Computed values

HISS predicts that a (110)-oriented slab of Pb₃SnSe₄ (around 12 Å thick, {100} surface in the parent cubic setting, substitutional Zn on the outermost Sn sites) has a calculated lowest direct band-gap energy E_dir of 1.202 eV.
r2SCAN+D3(BJ) predicts that a sheet of SiTe (Cmc21) (1 layer) has a calculated lowest direct band-gap energy E_dir of 0.765 eV.
optB86b-vdW predicts that the (11-20) surface of RbHS (R3m) (7.7 Å thick) has a calculated lowest direct band-gap energy E_dir of 2.595 eV.
HSE06 predicts that the (110) surface of Ca₂Ni₃O₈ (C2/m) (15.0 Å thick) has a calculated lowest direct band-gap energy E_dir of 2.073 eV.
PBEsol+SOC gives the (100) surface of ordered GaP₀.₅As₀.₅ (Pca2₁) (10.2 Å thick) a calculated lowest direct band-gap energy E_dir of 0.857 eV. In the lab, GaP0.5As0.5 (alloy, F-43m) shows a smallest direct gap of 2.04 eV (polycrystal, 1e+17 carriers per cm³, 300 K, electroreflectance).
HISS+SOC gives the (100) surface of Cs₂PbBr₄ (C2/m) (18.7 Å thick) a calculated lowest direct band-gap energy E_dir of 3.690 eV.
HISS predicts that the (100) surface of Cd5S2Te3 (Imm2) (6.6 Å film) has a calculated lowest direct band-gap energy E_dir of 2.745 eV.
HSE06+D3 gives ScBr₃ (R-3) a calculated lowest direct band-gap energy E_dir of 4.499 eV. As measured, it has an optical gap of 3.5 eV (p to d band edge, approximate, optical absorption).
rev-vdW-DF2 predicts that a sheet of IrSF (P3m1) (1 layer) has a calculated lowest direct band-gap energy E_dir of 2.250 eV.
r2SCAN+SOC gives the (100) surface of K₂Sn₃Te₅ (C2/m) (13.6 Å thick) a calculated lowest direct band-gap energy E_dir of 0.501 eV.
HISS predicts that the (010) surface of Ga3Al2N2P3 (Cm) (3.6 Å film) has a calculated lowest direct band-gap energy E_dir of 3.594 eV.
HSE06 gives the (100) surface of AgZnVO₄ (I-4) (12.6 Å thick) a calculated lowest direct band-gap energy E_dir of 3.968 eV.